{"compound": "Hf(NEtMe)4 adsorbed on amorphous Al2O3 with 7.2 OH per nm²", "system": "coverage 0.45 per nm², intact", "method": "RPBE-D3//r²SCAN+rVV10", "remark": "not checked against measurements; one small patch, and a learned potential made the glass; the surface is metastable, as it has a lower form; at best metastable, as a reacted form is lower in r2SCAN+rVV10", "adsorption energy (negative if bound) [eV]": -1.80}
{"compound": "pyridine adsorbed on hydroxylated monoclinic HfO2(-111), with 2.3 terminal OH and 2.3 bridging OH per nm²", "system": "adsorbed as the whole molecule, 0.76 per square nanometre", "method": "ωB97M-V//r²SCAN+rVV10", "remark": "not checked against measurements", "adsorption energy (negative if bound) [eV]": -1.50}
{"compound": "NH adsorbed on α-cristobalite SiO2(101) with 4.9 single silanols per nm²", "system": "coverage 0.61 per nm², intact", "method": "r²SCAN+rVV10", "remark": "this method missed its lab check; at best metastable, as a reacted form is lower in r2SCAN+rVV10", "adsorption energy (negative if bound) [eV]": -0.36}
{"compound": "Ru(acac)3 adsorbed on 4H-SiC(0001), with one OH on each top Si atom", "system": "adsorbed as the whole molecule, 0.56 per square nanometre", "method": "RPBE-D3//r²SCAN+rVV10", "remark": "not checked against measurements; an idealized termination", "adsorption energy (negative if bound) [eV]": -0.66}
{"compound": "Si-precovered Mo(110) (16.9 Si per nm²) with adsorbed SiO", "system": "cell cross-section 1.12 nm^2", "method": "rev-vdW-DF2", "remark": "this method missed its lab check on clean surfaces", "adsorption energy E_ads (negative = bound) [eV]": -2.07, "shift in adsorption energy vs. the clean surface (positive if weaker) [eV]": 1.27}
{"compound": "SiBr3CH3 on Si-terminated tetragonal MoSi2(112)", "method": "optB88-vdW//rev-vdW-DF2", "remark": "the same calculation in rev-vdW-DF2 missed its lab check", "adsorption energy E_ads (negative = bound) [eV]": -0.64, "reaction energy of formation from gaseous CH4, SiH4, HBr and H2 [eV]": -2.97}
{"compound": "IrF3 adsorbed on Ir(111)", "method": "rev-vdW-DF2", "remark": "this method missed its lab check", "adsorption energy E_ads (negative = bound) [eV]": -4.26, "formation energy w.r.t. Ir(s) + HF(g) + H2(g) [eV]": 1.29}
{"compound": "Al(N(CH3)2)2(Me-amd) adsorbed on Al-terminated θ-CuAl2(001)", "system": "Me-amd: N,N'-dimethylacetamidinate", "method": "r²SCAN+rVV10//rev-vdW-DF2", "remark": "the same calculation in rev-vdW-DF2 missed its lab check", "adsorption energy E_ads (negative = bound) [eV]": -2.87, "formation energy relative to Al(s), CH4(g), NH3(g) and H2(g) [eV]": 4.89}